* Al_Ga-F complex near the a-Al2O3/a-InGaZnO4 interface, in the amorphous InGaZnO4, 0.4 Å away from interface 1: TASK (remark: one site in one model; a metastable level in HSE06; includes a wider rearrangement of the stack; the same calculation in HSE06 missed its lab check) thermodynamic transition level ε(+2/+1) relative to the valence band maximum of amorphous InGaZnO4 1.07 eV, thermodynamic transition level ε(+1/0) relative to the valence band maximum of amorphous InGaZnO4 1.13 eV
* missing O atom near the interface of amorphous SiO2 with amorphous InGaZnO4, in the amorphous SiO2, 0.3 Å away from interface 1: TASK (remark: one site in one model; a metastable level in HSE06; the same calculation in HSE06 missed its lab check) thermodynamic transition level ε(+1/0) relative to the valence band maximum of amorphous InGaZnO4 1.57 eV